Calculated properties

compound & symmetry & case & method & theoretical band gap [eV] \\
\hline
AlBN2 & No. 115 & at 5 GPa & PBEsol & 2.93 \\
Ca2PoTe & No. 123 & - & DD-PBE0 & 2.33 \\
InGaSe2 & No. 156 & - & DD-PBE0 & 1.36 \\
CsRbAu2O4 & No. 38 & - & LDA & 1.38 \\